Calculated properties

Compound	Case	Functional	Remark	Result
bare TiN(100)	reaction RuCp2 → C10H9Ru* + H* (by C-H scission, on the surface's metal atoms; RuCp2 = bis(cyclopentadienyl)ruthenium) at a full inhibitor layer of pyridine (bound by pyridine → C5H4N* + ½ H2; 4.5 per nm²), 1.78 nm² cell	rev-vdW-DF2//r²SCAN+rVV10	not checked against measurements; from a constrained structure, not a true saddle; other bonds change too	transition-state energy (relative to the separated reactants) 4.24 eV; activation barrier (from the adsorbed state) 4.78 eV; shift of the transition-state energy by the inhibitor (inhibited less uninhibited surface, each at its best site) 3.41 eV
W(110) (clean surface)	reaction Hf(MeCp)2Me(OMe) → Hf(MeCp)2(OMe)* + Me* (Hf(MeCp)2Me(OMe) = methoxo(methyl)bis(methylcyclopentadienyl)hafnium) at a full inhibitor layer of pyridine (bound by pyridine → C5H4N* + ½ H2; 4.7 per nm²), less one molecule per cell,, simulation cell cross-section 1.48 nm²	r²SCAN+rVV10	not checked against measurements	transition-state energy (relative to the separated reactants) 0.94 eV; activation barrier (from the adsorbed state) 1.96 eV; shift of the transition-state energy by the inhibitor (inhibited less uninhibited surface, each at its best site) 4.02 eV
a-SiO2 (4.1 OH/nm²)	reaction [C6H4N3]* + MoCl5 → Cl* + [C6H4N3]MoCl4 at a full inhibitor layer of benzotriazole (bound by benzotriazole + OH* → C6H4N3* + H2O; 2.1 per nm²), less one molecule per cell,, simulation cell cross-section 1.45 nm²	rev-vdW-DF2//r²SCAN+rVV10	not checked against measurements; from a constrained structure, not a true saddle; one patch of a glass that a learned potential made; the reference layer relaxed to a lower form; the slab has a lower form	transition-state energy (relative to the separated reactants) 0.92 eV; activation barrier (from the adsorbed state) 1.76 eV
Cu(111) (clean surface)	reaction Hf(NMe2)4 → Hf(NMe2)3* + NMe2* (Hf(NMe2)4 = tetrakis(dimethylamido)hafnium) at a full inhibitor layer of 1-hexyne (bound by BuCCH → C6H9* + ½ H2; 6.1 per nm²), less one molecule per cell,, simulation cell cross-section 1.48 nm²	optB88-vdW//r²SCAN+rVV10	not checked against measurements; a surface atom is drawn up, over an unknown barrier; from a constrained structure, not a true saddle; its electronic state is in doubt; the inhibitors move aside, over an unknown barrier	transition-state energy (relative to the separated reactants) 3.10 eV; activation barrier (from the adsorbed state) 4.19 eV
a-Si3N4 with 4.3 NH2/nm² and 4.3 NH/nm²	reaction Mo(CO)6 → Mo(CO)5* + CO at a full inhibitor layer of butanoic acid (bound by nPrCOOH + NH2* → C4H7O2* + NH3; 4.3 per nm²), simulation cell cross-section 1.16 nm²	ωB97M-V//r²SCAN+rVV10	not checked against measurements; its edge-sharing tetrahedra may be unusually reactive; one patch of a glass that a learned potential made; the slab has a lower form	transition-state energy (relative to the separated reactants) 1.72 eV; activation barrier (from the adsorbed state) 2.31 eV; shift of the transition-state energy by the inhibitor (inhibited less uninhibited surface, each at its best site) 1.16 eV; reaction energy (from the separated reactants to the adsorbed products) 1.67 eV; reaction energy (from the separated reactants to the separated products) 1.48 eV
amorphous Al2O3 with 7.2 OH per nm²	reaction [C8H17S]* + MoO2Cl2 → Cl* + [C8H17S]MoO2Cl at a full inhibitor layer of 1-octanethiol (bound by OctSH + OH* → C8H17S* + H2O; 4.5 per nm²), 1.11 nm² cell	optB88-vdW//r²SCAN+rVV10	not checked against measurements; one patch of a glass that a learned potential made; the slab has a lower form; the top may be a constrained point on the way into the layer	transition-state energy (relative to the separated reactants) -0.17 eV
amorphous Ta2O5 with 4.7 OH per nm²	reaction O-H* + HfCl4 → O-HfCl3* + HCl at a full inhibitor layer of (dimethylamino)trimethylsilane (bound by SiMe3(NMe2) + H* → SiC3H9* + C2H7N; 3.9 per nm²), less one molecule per cell,, 1.27 nm² cell	optB88-vdW//r²SCAN+rVV10	not checked against measurements; one patch of a glass that a learned potential made; the slab has a lower form	transition-state energy (relative to the separated reactants) 0.09 eV; activation barrier (from the adsorbed state) 0.91 eV; shift of the transition-state energy by the inhibitor (inhibited less uninhibited surface, each at its best site) 1.42 eV; reaction energy (from the separated reactants to the adsorbed products) 0.01 eV; reaction energy (from the separated reactants to the separated products) -0.38 eV
Mo(110) (clean surface)	reaction Mo(cht)(CO)3 → Mo(cht)(CO)2* + CO* (Mo(cht)(CO)3 = tricarbonyl(cycloheptatriene)molybdenum) at a full inhibitor layer of 3-hexyne (bound by hexyne → C6H9* + ½ H2; 3.3 per nm²), less one molecule per cell,, simulation cell cross-section 1.54 nm²	r²SCAN+rVV10	not checked against measurements; a spectator ligand has slipped on or left its metal; from a constrained structure, not a true saddle	transition-state energy (relative to the separated reactants) -2.48 eV; shift of the transition-state energy by the inhibitor (inhibited less uninhibited surface, each at its best site) 3.12 eV
clean (001) surface of C54-type TiSi2	reaction HfCl4 → HfCl3* + Cl* at a full inhibitor layer of ethanol (bound by EtOH → C2H5O* + H*; 5.1 per nm²), less one molecule per cell,, simulation cell cross-section 1.57 nm²	optB88-vdW//r²SCAN+rVV10	not checked against measurements; from a constrained structure, not a true saddle; the inhibitors move aside, over an unknown barrier; the slab has a lower form	transition-state energy (relative to the separated reactants) -0.97 eV; shift of the transition-state energy by the inhibitor (inhibited less uninhibited surface, each at its best site) 2.24 eV
amorphous phase of CaMgSi2O6	reaction Ca-O + H2O → Ca-OH + H-O of one molecule with one Ca-O bond, one representative scissile bond (2.27 Å), attacked Ca centre bound to 6 O, leaving-group O bound to 1 Si and 2 Ca at 117° and 135° to the scissile bond	r²SCAN on r²SCAN+rVV10 geometries	barely checked against measurements; a learned potential made the glass; other bonds change too; probably about 0.2 eV too low, to judge by coupled cluster on molecules; the search is unsure in glasses with a metal; the attacked bond doesn't fully break	transition-state energy (relative to the free gas and the empty glass) 1.42 eV
Ru(0001) (clean surface)	reaction [C4H9S]* + RuCpEt(CO)2 → Et* + [C4H9S]Ru(C5H5)(CO)2 (RuCpEt(CO)2 = dicarbonyl(cyclopentadienyl)(ethyl)ruthenium) at a full inhibitor layer of butanethiol (bound by BuSH → C4H9S* + ½ H2; 5.7 per nm²), simulation cell cross-section 1.57 nm²	rev-vdW-DF2//r²SCAN+rVV10	not checked against measurements; from a constrained structure, not a true saddle	transition-state energy (relative to the separated reactants) 5.81 eV; activation barrier (from the adsorbed state) 6.10 eV
Si(100)-(2×1), with one H on each dimer atom	reaction [C4H9O3P]H* + Hf(NMe2)4 → [C4H9O3P]Hf(NMe2)3* + HNMe2 (Hf(NMe2)4 = tetrakis(dimethylamido)hafnium) at a full inhibitor layer of butylphosphonic acid (bound by BuPO3H2 + H* → PC4H10O3* + H2; 5.1 per nm²), 1.18 nm² cell	rev-vdW-DF2//r²SCAN+rVV10	not checked against measurements; from a constrained structure, not a true saddle	transition-state energy (relative to the separated reactants) 3.91 eV; activation barrier (from the adsorbed state) 4.53 eV
B- and P-doped silica glass with B:P:Si = 3:2:14 (simulated as Si28B6P4O75)	reaction P-O + H2O → P-OH + H-O of one molecule with one P-O bond, one typical scissile bond of 1.56 Å, first coordination shell of the attacked P: 4 O, of the leaving O: 1 P and 1 Si subtending 151°	rev-vdW-DF2 on r²SCAN+rVV10 geometries	barely checked against measurements; the glass is a bond-switching model; other bonds change too; probably about 0.2 eV too low, to judge by coupled cluster on molecules; the highest of 2 saddles; the H passes by way of another atom; a higher saddle may lie on the way	transition-state energy (relative to the free gas and the empty glass) 1.20 eV
a-TiO2 (4.1 OH/nm²)	reaction O-H* + Hf(NMe2)4 → O-Hf(NMe2)3* + HNMe2 (Hf(NMe2)4 = tetrakis(dimethylamido)hafnium) at a full inhibitor layer of butanethiol (bound by BuSH + OH* → C4H9S* + H2O; 2.7 per nm²), less one molecule per cell,, simulation cell cross-section 1.46 nm²	r²SCAN+rVV10	not checked against measurements; from a constrained structure, not a true saddle; one patch of a glass that a learned potential made; the true top may be higher	transition-state energy (relative to the separated reactants) -1.55 eV; activation barrier (from the adsorbed state) 0.38 eV; shift of the transition-state energy by the inhibitor (inhibited less uninhibited surface, each at its best site) 0.64 eV
a-HfO2 (6.7 OH/nm²)	reaction O-H* + WF6 → O-WF5* + HF, simulation cell cross-section 1.19 nm²	rev-vdW-DF2//r²SCAN+rVV10	r2SCAN+rVV10 missed its lab check on barriers; a higher saddle may lie on the way; a lower path may exist; one patch of a glass that a learned potential made	transition-state energy (relative to the separated reactants) -0.95 eV
amorphous Si40C44H60 (SiC:H, [H] = 42 at.%)	reaction Si-Si + NH3 → Si-NH2 + H-Si of one molecule with one Si-Si bond, lowest of all such bonds tested	r²SCAN+rVV10	barely checked against measurements; the glass is a bond-switching model; probably about 0.2 eV too low, to judge by coupled cluster on molecules	transition-state energy (relative to the free gas and the empty glass) 1.43 eV
organosilicate glass (SiCOH) with two methyl groups to three Si (modelled as Si27C18O45H54)	reaction Si-O + H2S → Si-SH + H-O of one molecule with one Si-O bond, lowest found in a search over such bonds	rev-vdW-DF2 on r²SCAN+rVV10 geometries	barely checked against measurements; the glass is a bond-switching model; probably about 0.2 eV too low, to judge by coupled cluster on molecules	transition-state energy (relative to the free gas and the empty glass) 1.32 eV
amorphous Si2N2O	reaction Si-N + HF → Si-F + H-N of one molecule with one Si-N bond, mean over 3 typical bonds	PBE0-D3(BJ) on r²SCAN+rVV10 geometries	barely checked against measurements; a learned potential made the glass; probably about 0.2 eV too low, to judge by coupled cluster on molecules; many such bonds gave no path; at some sites the attacked bond doesn't fully break	transition-state energy (relative to the free gas and the empty glass) 1.53 eV; activation barrier (from the molecule's lowest state beside the bond) 1.86 eV
Cu2O(100) with 5.6 bridging OH per nm² (a model of copper's native oxide)	reaction Ru(tmm)(CO)3 → Ru(tmm)(CO)2* + CO (Ru(tmm)(CO)3 = tricarbonyl(trimethylenemethane)ruthenium) at a full inhibitor layer of 3-hexyne (bound by hexyne + H* → C6H11*; 2.8 per nm²), 1.43 nm² cell	HSE06-D3(BJ)//r²SCAN+rVV10	not checked against measurements; a higher saddle may lie on the way; an unconfirmed saddle	transition-state energy (relative to the separated reactants) 2.31 eV; activation barrier (from the adsorbed state) 2.80 eV; shift of the transition-state energy by the inhibitor (inhibited less uninhibited surface, each at its best site) 1.28 eV